Simulation summary

At the HSE level, Br vacancy in C6H7BrO3 (space group P212121) shows a (0/+) charge transition level above the VBM of 0.78 eV, a (0/+) charge transition level below the CBM of 4.59 eV, a (-/0) charge transition level above the VBM of 4.05 eV and a (-/0) charge transition level below the CBM of 1.32 eV.